DFT results

1. Al1 Cu2 Y3 [No. 123]: DFT-r2SCAN mean Bader charge (Y) 1.47 e, mean Bader charge (Cu) -1.51 e, mean Bader charge (Al) -1.39 e
2. Y2PdPt9 [P4/mmm]: DFT-r2SCAN mean Bader charge (Y) 1.80 e, mean Bader charge (Pd) 0.17 e, mean Bader charge (Pt) -0.42 e